Computed values

step AlH<sub>2</sub>(CH<sub>3</sub>)* → AlH<sub>2</sub>* + CH<sub>3</sub>* on the (001) surface of η2-CuAl (b < c < a) with Al/Cu termination
functional: harmonic transition-state theory on optB88-vdW//rev-vdW-DF2
remark: the same calculation in rev-vdW-DF2 missed its lab check on barriers
log10 of the forward rate constant in s⁻¹ at 200 °C: 3.4
log10 of the forward rate constant in s⁻¹ at 300 °C: 4.8
log10 of the forward rate constant in s⁻¹ at 400 °C: 5.9
log10(k<sub>rev</sub>/s⁻¹) at 300 °C, per site at unit coverages: 5.8
log10 of the reactive sticking coefficient at 300 °C: 0.0

GaN(10-10) with all outermost Ga and N atoms singly capped by F and H respectively, etch step *GaF + *NH + HF(g) → *GaF-F + *NH-H (HF splitting its H-F bond over GaF and NH), 0.99 nm² cell
functional: rev-vdW-DF2//r2SCAN+rVV10
remark: not checked against measurements
adsorption energy of the pre-reaction complex (negative if exothermic): -0.52 eV
reaction energy from separated reactants to product: 0.89 eV

wz-CdSe (P6_3mc) with 2.78% Br substitution on the Se sublattice, 4.9×10²⁰ cm⁻³, periodic array of neutral dopants, at the undoped r2SCAN+rVV10 lattice
functional: r2SCAN
remark: not checked against measurements
mean linear eigenstrain of the cell: 0.280 %
c-axis lattice strain upon cell relaxation: 0.363 %
strain ⊥ c expected on cell optimisation: 0.239 %
dopant-induced linear strain normalized to dopant density: 5.74 Å3
calculated ΔE<sub>g</sub> from dopant-induced strain only: -0.022 eV

gaseous Ru(cod)(CO)3, cod: 1,5-cyclooctadiene
functional: ωB97X-D3(BJ)
dipole moment μ: 3.05 D

SiO2 on Si0.75Ge0.25(001) strained to Si, Si dangling bond (backed by two Si and one Ge, a centre of the Pb family) near the interface, 0.9 Å into the Si0.75Ge0.25 from interface 1, total charge 0, reaction: Si• + H2S → Si-SH + H
functional: LC-ωPBE
remark: one path at one site in one model; the bonds that change differ from those named; the released atom ends up bonded, not free; an end point may not be fully relaxed; not checked against measurements
E<sub>a</sub> (forward): 0.72 eV
E<sub>TS</sub> − E<sub>FS</sub>: 1.17 eV
reaction energy ΔE<sub>r</sub> (E<sub>FS</sub> − E<sub>IS</sub>): -0.45 eV

1L-ZrS<sub>2</sub> on polar 1L-CuBiP<sub>2</sub>S<sub>6</sub>, √3×√3 on 1×1 cells, rotated by 30°, the polar layer strained to fit, the polar layer's dipole away from ZrS2, which lies on its side without the Cu
functional: optB86b-vdW
remark: not checked against measurements
valence band maximum with respect to the top-surface vacuum level: -6.431 eV
CBM vs. vacuum (top surface): -5.455 eV

hydroxylated (111) surface of bixbyite-type In<sub>2</sub>O<sub>3</sub> with a bridging OH coverage of 3.4 nm⁻², surface In atom (bonded to 5 O; 1.5 Å below the adsorbate-free surface's top heavy atom) beside reacted Hf(NEtMe)4 (turned into C12H33HfN4 (with H from the slab, on O)), coverage 0.56 per nm²
functional: r2SCAN on r2SCAN+rVV10 geometries
remark: other products may be lower; less sure, as electrons probably drifted into a level that the hole pulls down
final-state Bader charge of In, including the core-hole charge: 2.25 e

the aqueous reaction HOCl + GeH4 → HCl + GeH3(OH), undissociated molecules at 1 mol/L in pure water, no explicit solvent
functional: DLPNO-CCSD(T)/CBS//B3LYP-D4 plus ωB97M-V/SMD solvation
remark: checked against only a few measurements
reaction free energy at 25 °C: -275.1 kJ mol⁻¹

bare Pd(111), C atom (bonded to H and 2 O) of intact adsorbed HCOOH, coverage 0.95 per nm²
functional: r2SCAN ΔSCF on r2SCAN+rVV10 geometries
remark: not checked against measurements
C 1s CLS after adding the surface's pre-adsorption work function (ref. C bonded to H and 2 O in HCOOH gas): -2.86 eV
initial-state part of the C 1s shift (relative to C bonded to H and 2 O in gaseous HCOOH, after adding the adsorbate-free surface's work function): 1.18 eV
final-state (screening) part of the C 1s shift (relative to C bonded to H and 2 O in gaseous HCOOH, after adding the adsorbate-free surface's work function): -4.04 eV

elementary step Si<sub>3</sub>H<sub>8</sub>* + F* → SiH<sub>3</sub>SiH<sub>2</sub>SiH<sub>2</sub>* + HF* on HfSi(210) with Si termination (b < c < a setting)
functional: rev-vdW-DF2
remark: this method missed its lab check; an adsorbate has partly split; the barrier may be too low, as DFT didn't follow the whole path
activation barrier with respect to the separately adsorbed reactants: 1.91 eV

3C-SiC in F-43m, Mn on Si's site, 3C polytype, charge -2, spin 5/2, about Td symmetry, nucleus: C with 4 Si at 1.88 to 1.89 Å, 5.66 Å from the atom with the most spin, mean of 4 alike
functional: PBEsol on HSE06 geometries
carbon-13 contact hyperfine coupling: 1.72 MHz
¹³C anisotropic hyperfine parameter b (A∥ = a + 2b): 0.07 MHz
local spin population from Voronoi analysis: 0.003 electrons

a-In–Ga–Zn–O with cation ratio In:Ga:Zn = 3:2:1, 13 non-hydroxyl O atoms (those within 4 Å of the defect) at interstitial H (charge +1; as a hydroxyl; nearest metals Ga at 2.4 Å, In at 2.6 Å, Ga at 2.7 Å, Ga at 2.7 Å and In at 3.2 Å)
functional: r2SCAN
remark: not checked against measurements; a learned potential made the glass; without the cell's charged background, about 0.2 eV higher per unit of positive charge
initial-state ⟨E<sub>B</sub>(defect) − E<sub>B</sub>(no defect)⟩ for the O 1s level of the same atoms: 0.16 eV

the aqueous cleavage of the Si-C bond of Si(OH)2F-CH3 (a cluster model of a low-k organosilicate) by HF with H3O⁺, 3 further explicit waters, etchant at 1 mol/L, its parts already together, associative path
functional: PBE0-D3(BJ)/SMD//B3LYP-D4
remark: this method missed its lab check
free energy of the pre-reaction complex with respect to the isolated reactants at 25 °C: 20.4 kJ mol⁻¹
Gibbs energy of activation for TS1 measured from the separated reactants (Si-F formation and H transfer, 25 °C): 61.7 kJ mol⁻¹
Gibbs free energy change for forming the intermediate adduct from the separated reactants at 25 °C: 45.2 kJ mol⁻¹
Gibbs energy of the Si–C cleavage/H-transfer transition state (TS2) at 25 °C measured from the reactants at infinite separation: 149.6 kJ mol⁻¹
relative Gibbs energy of the post-reaction complex (25 °C, separated reactants as zero): -69.8 kJ mol⁻¹

R3m γ-InSe with 6.25% Zn_In (Zn concentration 1.1×10²¹ cm⁻³), bulk layered crystal, periodic array of neutral dopants, site beside 3 Se and 1 In (in its layer's lower half, along z), at the undoped r2SCAN+rVV10 lattice, site symmetry 3m, no spin-orbit coupling
functional: TASK on r2SCAN+rVV10 geometries
remark: the same calculation in HSE06 missed its lab check; another form is close in energy, and other methods may prefer it
calculated ΔE<sub>g</sub> (undoped host, same hole density, jellium background): 0.036 eV
absorption-edge upshift ΔE (undoped host + jellium, same hole concentration p): 0.928 eV
m*<sub>h</sub>,opt of the undoped host at matched carrier density with jellium compensation: 0.699 m₀
unscreened plasma energy E<sub>p</sub> of the host crystal with the same hole density compensated by jellium instead of dopant ions: 1.45 eV

a-In–Ga–Zn–O with cation ratio In:Ga:Zn = 3:1:1, In atom (neighbours O at 2.09, 2.09, 2.12, 2.25, 2.37 and 2.63 Å; nearest metal Zn at 3.10 Å; 4.82 Å from the defect) at an O vacancy with one H 2.2 Å away (charge 0; as H on metal; the missing O was bonded to 2 In and 1 Ga; the metals nearest to the vacant site are In at 1.7 Å, Ga at 1.9 Å, In at 2.9 Å, Zn at 3.2 Å and In at 3.4 Å)
functional: r2SCAN
remark: a learned potential made the glass; it may ionize in a larger cell; this form is never the stable one in HSE06
s-projected atomic spin population (PAW sphere): 0.006 electrons
p-electron spin moment of the atom within its PAW sphere: 0.002 electrons
d-orbital spin population in the atom's PAW sphere: 0.000 electrons

a Si dangling bond (backed by two Si and one Ge) near the interface of HfO2/SiO2 on Si0.75Ge0.25(001) strained to Si, 0.4 Å into the Si0.75Ge0.25 from interface 1, the upper (001) face of Si0.75Ge0.25 against SiO2, total charge 0, reaction: Si-H + H′2 → Si-H′ + HH′
functional: r2SCAN
remark: one path at one site in one model; more than one step, with one saddle converged; only H's modes are counted; the same calculation in HSE06 missed its lab check
ZPE correction to E<sub>a</sub>,fwd with ordinary hydrogen (protium): -0.089 eV
zero-point energy of the transition state minus that of the reactant state, with deuterium: -0.063 eV
ZPVE correction to the reverse reaction barrier with H: -0.041 eV
ΔE<sub>ZPE</sub>,rev (D): -0.029 eV
ZPE(final state) − ZPE(initial state), H isotope: -0.048 eV
ZPE(final state) − ZPE(initial state), D isotope: -0.034 eV

AlN (space group P6_3mc) doped with 6.7×10²⁰ cm⁻³ of Sn replacing 1.39% of the Al atoms, periodic array of neutral dopants, at the undoped r2SCAN lattice, no spin-orbit coupling
functional: LAK on r2SCAN geometries
remark: not checked against measurements
doping-induced valence band edge shift (aligned at the host cores): -0.002 eV
retained spectral weight at the valence band maximum (VBM): 93 %
Sn character at the top of the valence band: 0.9 %
spin splitting at the top of the valence band (E<sub>minority</sub> − E<sub>majority</sub>): 0.022 eV

the aqueous cleavage of the Si-Si bond of SiH2(SiH3)-SiH3 (a cluster model of silicon) by HF2⁻, 6 further explicit waters, etchant at 1 mol/L, associative path
functional: r2SCAN-D4/SMD//B3LYP-D4
remark: this method missed its lab check; the change with temperature is unreliable; rough, as its top isn't a saddle
common logarithm of the transition-state theory (TST) rate per bond per second in 1 molar etchant at 80 °C: -6.1

monoclinic hafnia in P2<sub>1</sub>/c, Pd on the Hf site (Pd<sub>Hf</sub>), charge -3, spin 1/2, about C1 symmetry, nucleus: O with 2 Hf at 1.95 to 2.02 Å and 1 Pd at 2.15 Å, 2.15 Å from the atom with the most spin
functional: PBEsol on HSE06 geometries
¹⁷O isotropic hyperfine coupling constant: -53.2 MHz
anisotropic part b of the ¹⁷O hyperfine interaction (A∥ = a<sub>iso</sub> + 2b): -9.46 MHz
¹⁷O C<sub>Q</sub>: -1.51 MHz
local spin population from Voronoi analysis: 0.066 electrons

otherwise hydrogen-covered germanium (001)-(2×1) surface, reaction Br* + H* → HBr(g) (recombinative desorption) at facing atoms of two dimer rows (Ge-Br and Ge-H), 2.56 nm² cell
functional: transition-state theory on HSE06-D3(BJ)//r2SCAN+rVV10
remark: r2SCAN+rVV10 missed its lab check on barriers; a spin crossing wasn't calculated; the products lie above the transition state
log k (base 10, s⁻¹), 300 °C: -6.5
log k (base 10, s⁻¹), 400 °C: -3.5
log k (base 10, s⁻¹), 500 °C: -1.3

bare Ta(110), C atom (bonded to 3 H and N; one of 2 alike) of intact adsorbed SiMe3(NMe2), coverage 0.81 per nm²
functional: r2SCAN on r2SCAN+rVV10 geometries
initial-state Bader charge of C (no core hole): 0.23 e
final-state Bader charge of C, including the core-hole charge: -0.83 e
Bader electron gain ΔN of the adsorbate in response to core ionization (overestimates the transferred charge): 0.41
peak-to-peak variation of the initial-state carbon 1s shift among like atoms: 0.08 eV

the reaction H2O* → OH* + H* on Ru(0001) precovered with 1.9 (Cp) per nm², 1.59 nm² cell
functional: rev-vdW-DF2
O-H separation at the saddle point for the dissociating bond: 1.41 Å
TS imaginary mode frequency with a frozen slab (absolute value): 1115 1/cm
net Bader charge on the adsorbate in the activated complex: -0.38 e
E<sub>ZPE</sub>(TS) − E<sub>ZPE</sub>(IS): -0.17 eV

(101)-oriented TiO<sub>2</sub>/SnO<sub>2</sub> superlattice in the rutile structure, 1 and 3 cation planes in turn, stress-free, space group Pc, the ideal rutile cell's axes, single domain at 0 K and fixed strain
functional: LDA
remark: the same calculation in r2SCAN+rVV10 missed its lab check; undoped rutile TiO2 comes out much too soft
mean static relative permittivity: 25.7
out-of-plane static dielectric constant: 14.8
total (electronic + ionic) dielectric constant along a: 25.1
static dielectric constant along b: 34.3
static dielectric constant along c: 17.6

ZnInGaO4 in R3m, Ta on Zn's site, ordered model, charge +3, no free-carrier scattering, averaged over directions
functional: HSE06 (partly with r2SCAN force constants) + T-matrix and Boltzmann transport
remark: the same calculation in r2SCAN missed its lab check on dopants that give free carriers; the defect's scattering is probably a little low; the real, disordered material conducts heat much less well
defect concentration for a 50% reduction in lattice thermal conductivity at 300 K: 3.1e+20 cm^-3